DFT results

We ran r2SCAN+rVV10 on Ga₄GeC₄ (P6₃mc, #186) and found that its mean atomic volume is 12.2 Å³ per atom. When NaBa₃SbO₆ (R-3c, #167) is calculated with HSE06 hybrid DFT, the theoretical Eg^dir is 4.84 eV and the theoretical band gap in the presence of spin-orbit coupling is 4.69 eV.